Computed values

Within r2SCAN+rVV10, the (110) facet of Ag1 Hg2 In1 S4 in I-42m (AgInS2 termination above Hg2S2, from the bulk band edges) is found to have an E_vac − E_CBM of 5.4 eV. Within r2SCAN, the (110) facet of Gd2 S5 U1 in Pnma (S termination above 2 S, from the bulk band edges) is found to have an E_vac − E_CBM of 4.5 eV. Within r2SCAN, the (100) facet of As1 Ru1 Te1 in P2_1/c (Te termination above Ru, from the bulk band edges) is found to have an E_vac − E_CBM of 4.1 eV. Within r2SCAN+rVV10, the (130) facet of Ba2 Sb2 Zn1 in Ibam (Ba termination above Sb and BaSb, from the bulk band edges) is found to have an E_vac − E_CBM of 2.2 eV. Within r2SCAN+rVV10, the (101) facet of Br5 Rb1 Sn2 in I4/mcm (half a plane of Br termination above Br and Sn, from the bulk band edges) is found to have an E_vac − E_CBM of 3.8 eV. The (10-1) surface of NaPb2IO6 in P21/c (ending in O over O and O, from the bulk band edges) was studied in HSE06, where its E_vac − E_CBM equals 2.1 eV. The (010) facet of Co1 O7 P2 Zn1 in P2_1/c (Zn termination above Co, from the bulk band edges) was studied in r2SCAN+U, where its E_vac − E_CBM equals 3.0 eV. The (101) facet of Al1 F5 K2 in P4/mmm (KF termination above 2 F, from the bulk band edges) was studied in HSE06, where its E_vac − E_CBM equals -0.4 eV. The (11-1) facet of C8H10BaN2O7 in C2/c (H2O (out of CH4O2N) termination above CH, C (out of CO), O (out of CO), H, BaCO, CH2ON (out of CH4O2N) and CON, from the bulk band edges) was studied in HSE06, where its E_vac − E_CBM equals 1.5 eV. The (010) facet of F6 Ga2 Mg1 in C2/c (2 F termination above 2 F and Mg, from the bulk band edges) was studied in r2SCAN, where its E_vac − E_CBM equals 3.4 eV. Within r2SCAN, the (01-11) facet of alpha-quartz GeO2 in P3_121 (O termination above GeO, from the bulk band edges) is found to have an E_vac − E_CBM of 5.9 eV. Within r2SCAN+rVV10, the (0001) facet of S2 Tb1 Tl1 in R-3m (half a plane of Tl termination above S, from the bulk band edges) (remark: 4f levels left out) is found to have an E_vac − E_CBM of 2.3 eV. Within HSE06, the (001) facet of Ba1 Ca1 O4 in P-1 (half a plane of O termination above Ba, from the bulk band edges) is found to have an E_vac − E_CBM of -0.4 eV. The (111) surface of Ca2ZrO4 in Pbam (ending in 2 O over CaO, from the bulk band edges) was studied in r2SCAN, where its E_vac − E_CBM equals 0.9 eV. Within HSE06, the (112) surface of AgBiF4 in I41/amd (ending in F over F and AgBi, from the bulk band edges) is found to have an E_vac − E_CBM of 2.8 eV. The (110) surface of Sr3VO6 in Cmc21 (ending in O over Sr and O, from the bulk band edges) was studied in HSE06, where its E_vac − E_CBM equals 2.9 eV.